With optB88-vdW//rev-vdW-DF2, we obtain for the reaction hfac* → CF3C(O)CC(CF3)O* + H* on Rh(111) (hfac: hexafluoroacetylacetonate) (remark: not checked against measurements) a surface reaction energy ΔE, each adsorbate in its own cell of 0.23 eV.
Calculations on the elementary step SiH$_3$F* → SiH$_2$F* + H* on Si-terminated MoSi$_2$(10$\bar{1}$1) (hexagonal phase) with r2SCAN+rVV10//rev-vdW-DF2 (remark: not checked against measurements; the surface itself rearranges; a pose with a barely broken bond is lower) yield a surface reaction energy ΔE, each adsorbate in its own cell of -1.14 eV.
With optB88-vdW//rev-vdW-DF2, we obtain for the reaction RuCl(CO)$_3$* + AlH$_3$Cl* → RuHCl(CO)$_3$* + AlH$_2$Cl* on the Al-terminated RuAl(100) surface (remark: this method puts whole depositions too far uphill) a surface reaction energy ΔE, each adsorbate in its own cell of 0.55 eV.
Calculations on the dissociation of adsorbed CH$_2$CCH$_2$ into adsorbed CH$_2$CCH and H on Ir(211) with RPBE//rev-vdW-DF2 (remark: not checked against measurements) yield a surface reaction energy ΔE, each adsorbate in its own cell of -0.19 eV.
With optB88-vdW//rev-vdW-DF2, we obtain for cleavage of hydrogen from surface-bound CH$_3$CCH, with CH$_3$CC and H both staying adsorbed, on Al$_3$Ti(110) terminated by aluminum (remark: not checked against measurements) a surface reaction energy ΔE, each adsorbate in its own cell of 0.53 eV.
With r2SCAN+rVV10//rev-vdW-DF2, we obtain for the reaction CH2CH* + O* → CH2C* + OH* on Ru(10-11) (remark: not checked against measurements) a surface reaction energy ΔE, each adsorbate in its own cell of -0.11 eV.
Calculations on the reaction SiMe3Cl → SiMe3* + Cl* (SiMe3Cl = chlorotrimethylsilane) on amorphous HfO$_2$ with 6.7 OH/nm² (1.19 nm² supercell) with HSE06-D3(BJ)//r2SCAN+rVV10 (remark: not checked against measurements; one patch of a glass that a learned potential made) yield a ΔE$_{rxn}$ (separated reactants → adsorbed products, surface annealed) of -1.76 eV.
Calculations on the reaction S (adatom) + Si (top layer) → S (top layer) + Si (adatom) (an adatom's exchange into the top layer) on clean Si(001)-2×1 at an in-plane strain of −3.0% (2.22 nm² surface cell) with rev-vdW-DF2//r2SCAN+rVV10 (remark: not checked against measurements) yield a reaction energy of 0.52 eV and a ΔE$_{rxn}$, product at the best site found of 0.25 eV.
With optB88-vdW//rev-vdW-DF2, we obtain for cyclo[C(CHCH$_3$)CHCHCHCH]_ads → cyclo[C(CHCH$_2$)CHCHCHCH]_ads + H_ads at the Al/Co-terminated CoAl(110) surface (remark: not checked against measurements) a surface reaction energy ΔE, each adsorbate in its own cell of -0.46 eV.
Calculations on the surface reaction Hacac(ads) → acac(ads) + H(ads) on Pt(111) (Hacac: acetylacetone (enol), acac: acetylacetonate) with rev-vdW-DF2 (remark: not checked against measurements) yield a surface reaction energy ΔE, each adsorbate in its own cell of 0.29 eV.
Calculations on the elementary step CH$_3$C(O)$_2$CHC(CH$_3$)O* + * → CH$_3$C(CH)O* + CH$_3$C(O)O* on Ni(111) with rev-vdW-DF2 (remark: not checked against measurements) yield a surface reaction energy ΔE, each adsorbate in its own cell of -1.13 eV.
With rev-vdW-DF2, we obtain for MoNI* dissociation to MoI* and N* on β-Mo$_2$N(001) (Mo/N termination) (remark: this method puts whole depositions too far uphill) a surface reaction energy ΔE, each adsorbate in its own cell of 0.48 eV.